Within BEEF-vdW on rev-vdW-DF2 geometries, an ordered monolayer of the carboxylic acid C7H5F9O2 (R-COOH → RCOO* + ½ H2, R = 1H,1H,2H,2H-perfluorohexyl) on bare Ni(111) surface (1-molecule cell, 2.4 molecules/nm²) (remark: not checked against measurements; uncertain by about 0.2 μB) is found to have a change in the ferromagnetic slab's spin moment on coating of 0.1 μB per molecule.